At the transition-state theory on optB88-vdW//r2SCAN+rVV10 level, the reaction O-H* + HfCl4 → O-HfCl3* + HCl at a full inhibitor layer of aniline (bound by aniline + OH* → C6H6N* + H2O; 4.3 per nm²) on amorphous InGaZnO4 with 6.9 OH per 100 Å² of surface (10 Pa gas pressure, 1.16 nm² cell) (remark: not checked against measurements; from a constrained structure, not a true saddle; one patch of a glass that a learned potential made; the slab has a lower form; the top may be a constrained point on the way into the layer; with estimated vibrations) shows a log10[k(250 °C)/s⁻¹] for the adsorbed precursor state reacting of -3.1.